DFT results

crystal; symmetry; system; theory; remark; result
Nb3Te4; P63/m, #176; point defect Mg_{Nb}, site fraction 1/18; r2SCAN; -; electronic density of states near the Fermi level (within about 0.4 eV) 0.369 states/eV per atom
V2Te3; R-3c, #167; point defect Vac_{V}[0], periodic cell with 30 atoms; SCAN+rVV10; -; "electronic density of states near the Fermi level (within about 0.4 eV) 0.749 states/eV per atom; degree of spin polarisation around EF 0.37 %; net spin magnetisation per cell 1.976 μ_B; highest spin moment of any atom 2.193 μ_B"
Sr2Ag; C2/m, #12; (001) surface, 22.5-Å-thick slab; HSE06; -; electronic density of states near the Fermi level (within about 0.2 eV) 0.651 states/eV per atom
ordered Hg0.5Zn0.5S; P-4m2, #115; point defect Cd_{Hg}, site fraction 1/8; DD-RSH-CAM; -; "calculated largest energy gap near the Fermi level 1.974 eV; calculated energy gap between occupied and unoccupied states 1.974 eV"
Al7P5As2; R3m; neutral Al vacancy (site 5 of 7), 56-atom cell, from the pure elements; vdW-DF-cx; doubtful: it includes the strain energy of another functional's geometry; formation energy E_f 4.96 eV
Zr6ZnSb2; P31m, #157; point defect H_{i}[0], periodic cell with 27 atoms; r²SCAN+SOC; -; electronic density of states near the Fermi level (within about 0.4 eV) 0.556 states/eV per atom
Ca6NbO8; I4/mmm; -; MS1; -; electronic density of states near the Fermi level (within about 0.4 eV) 0.417 states/eV per atom
Ti2MoPd; P4/mmm, #123; point defect W_{Mo}, site fraction 1/8; HISS; -; electronic density of states near the Fermi level (within about 0.4 eV) 0.464 states/eV per atom